Calculated properties

* rutile SnO2(110) with 9.3 H/nm² adsorbed on the clean surface, 1.29 nm^2 surface supercell: r²SCAN+rVV10 (remark: a rebuilt layer, which a real surface needn't reach; sensitive to the slab's thickness) mean Bader charge of added H bonded to 1 O 0.60 e, mean bonded H-O interatomic distance, added H attached to 1 O 0.974 Å
* bare GaN(10-10), O atom (bonded to C, and to Ga of the surface; one of 2 alike) of intact adsorbed CO2, coverage 1.01 per nm²: PBEsol ΔSCF on r²SCAN+rVV10 geometries (remark: not checked against measurements) O 1s core-electron binding energy shift (ΔCEBE) relative to O bound to C in an isolated CO2 molecule -4.81 eV